Formula	Space group	System	Functional	Remark	Electron band mass [m_0]
K4TlF5	I4	-	r2SCAN meta-GGA	-	1.06
HfTi3N4Br4	Pm	-	r2SCAN+D3(BJ)	-	1.30
LuBiO4	P2/c	-	DFT (PBEsol)	-	0.22
Y4SeS5	P-1	-	DFT (PBEsol)	doubtful	0.42
SnZn4Te5	Imm2	-	DFT (PBEsol)	-	0.67
CeSnO4	P4/nmm	2:2 superlattice	HSE06 hybrid DFT	-	0.32
GeBiSe3	R-3	-	r2SCAN+rVV10	-	0.14
Cd3SSeTe	Imm2	-	rev-vdW-DF2	-	0.04
Mg2GeSiP4	I-4	-	r2SCAN+D3(BJ)-ATM	doubtful	0.38
K2CdPbO4	P2/m	-	DFT (PBEsol)	-	0.34
Al7As4Sb3	R3m	-	HISS	-	0.33
ordered Mg0.4Zn0.6O	R3m	-	r2SCAN meta-GGA	-	0.28
SrGeSeO6	P312	-	DFT (PBEsol)	-	0.55
Cs2Sn2PSb	P3m1	-	MS2	-	0.43
Rb2MgO2	Ibam	-	r2SCAN meta-GGA	-	0.36
SrCa5O6	C2/m	-	DFT (PBEsol)	doubtful	0.54